Computed values

* LaIrSbO6 [P312, No. 149]: r2SCAN meta-GGA (remark: doubtful: the cell's symmetry or starting geometry may have kept it from a lower structure) density of states within about 0.4 eV of the Fermi level 0.397 states/eV per atom, spin polarisation near the Fermi level -70.36 %
* ZrPS [C2/m, No. 12], Br_S, 1 in 10: HSE06 hybrid DFT density of states within about 0.4 eV of the Fermi level 0.107 states/eV per atom
* HfZrAu2 [P4mm]: HSE06 hybrid DFT bulk modulus 144 GPa
* ordered AlP0.5As0.5 [I-42d, No. 122]: DFT (PBEsol) bulk modulus 79 GPa
* SnGe11 [Pm, No. 6], V_Ge⁰ (site 5 of 11), 24-atom cell: MS-PBEl density of states within about 0.4 eV of the Fermi level 0.174 states/eV per atom
* RhCu2 [P-3m1]: DFT (PBEsol) volume 12.3 Å³/atom
* Pd3CuZn2 [P4/mmm, No. 123], V_Pd⁰ (next to 4 Cu, 6 Pd and 4 Zn), 24-atom cell, from the pure elements: MACE-MPA-0 (machine-learned potential) formation energy 1.40 eV
* Ti8In [I4/mmm], (001) surface, 5.9 Å film: vdW-DF-C09 (remark: doubtful: it includes the strain energy of another functional's geometry) surface energy 2.13 J/m2
* MoFePtNi [I-4m2, No. 119]: r2SCAN meta-GGA (remark: doubtful) net magnetic moment 0.61 μB/atom
* PdHF6 [C2/m, No. 12], V_F⁰ (2-fold site), 32-atom cell: r2SCAN-L density of states within about 0.4 eV of the Fermi level 0.602 states/eV per atom
* TaFe2Ni9 [P4/mmm, No. 123], V_Ni⁰ (site 1 of 4), 48-atom cell: r2SCAN meta-GGA density of states within about 0.4 eV of the Fermi level 0.580 states/eV per atom, spin polarisation near the Fermi level -48.63 %, net spin moment of the cell 41.14 μB, largest spin moment on one atom 3.306 μB
* SrAu2Cu [R-3m, No. 166]: r2SCAN meta-GGA lattice constant a 4.456 Å, lattice constant c 15.81 Å, density 9.986 g/cm³, mean distance to the nearest neighbour 2.797 Å, shortest distance between two atoms 2.645 Å
* As5P [Aem2], sheet, 1 layer: HSEsol (remark: doubtful) ionization energy 4.69 eV
* FeIr9Rh2 [P4/mmm, No. 123], Pt_Rh, 1 in 8: r2SCAN+rVV10 density of states within about 0.4 eV of the Fermi level 1.000 states/eV per atom, spin polarisation near the Fermi level 9.27 %, net spin moment of the cell 14.45 μB, largest spin moment on one atom 3.272 μB
* Ru4NiAl5 [P4/mmm, No. 123]: DFT (PBEsol) elastic constant C33 336.6 GPa, elastic constant C44 123.9 GPa, Poisson's ratio (Hill average) 0.277, longitudinal speed of sound in a polycrystal 6.785 km/s, transverse speed of sound in a polycrystal 3.767 km/s, elastic Debye temperature 532.3 K
* MnRu2As(110) surface [Fm-3m, No. 225], 4.2 Å film: PBEsol+SOC density of states within about 0.2 eV of the Fermi level 1.158 states/eV per atom, largest spin moment on one atom 3.334 μB, largest orbital moment on one atom, in size 0.058 μB